Simulation summary

fluorinated anatase TiO2(001) slab, terminal F density 4.7 nm⁻², etch step HF(g) → F (on 1 Ti) + H (on 1 O), with the surface's Ti-F formed (HF splitting its H-F bond, starting over Ti and O), 1.28 nm² surface cell | r2SCAN+rVV10 | F-H separation at the saddle point (bond broken in the reaction) 1.04 Å | lower bound on the imaginary frequency of the transition state 240 cm^-1